MgZr3Rh4 [R-3m], (11-20) surface, 4.6 Å film / PBEsol / work function Φ 4.00 eV
Mg2GeO4 (magnesium orthogermanate) [Cmc2_1] / HSE06 / theoretical band gap 5.34 eV [observed: Mg2GeO4 (spinel, Fd-3m): optical gap 5.1 eV (film, spectroscopic ellipsometry)]
Y3RuGa3Ge2 [P-62m], (10-10) surface, 17.9 Å film / MS-PBEl (remark: doubtful: it includes the strain energy of another functional's geometry) / surface energy σ 1.23 J/m^2
SnGe6STe6 [Cm], neutral O interstitial, 42-atom cell, from the pure elements / r²SCAN / formation enthalpy -0.74 eV